We ran optPBE-vdW on tetragonal Pt4Ni3Sn [I4/mmm, No. 139] (no spin) and found that its near-Fermi-level density of states (DOS, window half-width ≈ 0.4 eV) is 1.355 states/eV per atom.